First-principles data

* Hf3ZrO8 [Amm2]: DFT-PBEsol theoretical Eg 4.35 eV
* Cr2MoO9 [Cmmm], on the lattice of W2MoO9: DFT (r2SCAN) theoretical Eg 0.00 eV
* Sr2HfRuO6 [I4/m]: SCAN theoretical Eg 0.00 eV
* CuIn2O4 [Fd-3m]: DFT (LDA) theoretical Eg 0.00 eV